formula; space group; theory; remark; enthalpy of formation [eV per atom]
Hg3Zn3Se2S2Te2; Cm; DFT (LDA); doubtful: it includes the strain energy of another functional's geometry; -0.37
calcium chloride iodide; C2/m; r2SCAN+rVV10; -; -2.44
HfIrRh2; P4/mmm; vdW-DF3-opt2; -; -0.79
Ga5AlN4P2; P3m1; DFT-HSE06; -; -0.39